Calculated properties

crystal  space group  case  method  result  experimental value
D022 VPd3  -  +1% (001) biaxial strain  MEAM (force field)  lowest zone-centre optic mode frequency (negative when imaginary) 162.4 cm⁻¹  -
rhombohedral HfCuNi3Zn  R3m  -  PBEsol  lowest zone-centre optic mode frequency (negative when imaginary) 70.25 cm⁻¹  -
Cu2GeSe3  Cc  -  MACE-MPA-0 (machine-learned potential)  lowest zone-centre optic mode frequency (negative when imaginary) 48.49 cm⁻¹  -
tetragonal Sr2Mn2OTe2F2  I4/mmm  -0.5% uniaxial strain parallel to [110]  CHGNet 0.3.0 (machine-learned potential)  lowest zone-centre optic mode frequency (negative when imaginary) 16.68 cm⁻¹  -
tetragonal Zr2Cd3  P4/nmm  using the Zr2Au3 cell parameters  r2SCAN  lowest zone-centre optic mode frequency (negative when imaginary) 18.01 cm⁻¹  -
rhombohedral MgGa2O4  R3m  -  PBEsol  lowest zone-centre optic mode frequency (negative when imaginary) 127.0 cm⁻¹; lattice thermal conductivity at room temperature, averaged over x, y and z 17.45 W/(m·K); lattice thermal conductivity perpendicular to the c axis at room temperature 17.56 W/(m·K); c-axis lattice thermal conductivity at room temperature 17.23 W/(m·K); κl,avg (300 K, no isotope scattering) 17.59 W/(m·K)  MgGa2O4 (spinel, Fd-3m): thermal conductivity 16.26 W/(m K) (single crystal, 298 K)
trigonal MgMn2P2  P-3m1  -  PET-OMat-S (machine-learned potential)  lowest zone-centre optic mode frequency (negative when imaginary) 149.9 cm⁻¹  -
RuRh3  P-6m2  -  PBEsol  lowest zone-centre optic mode frequency (negative when imaginary) 107.7 cm⁻¹  -